At the DFT (PBEsol) level, the band of the O-H stretch of hydrogen-bonded OH bonded to Si (the lower in wavenumber of 2 such; one mode per cell) at the reacting site after the step O-Hf(C5H5)(NMe2)2* → O-HfH(C5H5)(NMe2)* + MeN=CH2 (earlier: HfCp(NMe2)3 binds at O-H and loses NMe2 as HNMe2) on (101)-oriented alpha-cristobalite SiO<sub>2</sub> with 4.9 Q3 Si-OH surface sites per nm² (1.6 nm² cell) (remark: the product may have lower forms) shows a mean length of the stretching bonds of 0.992 Å.
According to DFT (PBEsol), the band of the antisymmetric N-H stretch of NH2 bonded to Si (one mode per cell) at the reacting site after the step N-H* + HfCl4 → N-HfCl3* + HCl on β-phase Si<sub>3</sub>N<sub>4</sub> (0001) surface with areal densities of 6.0 NH<sub>2</sub>/nm² and 6.0 NH/nm² (1.5 nm² cell) (remark: the product may have lower forms) has a mean length of the stretching bonds of 1.019 Å.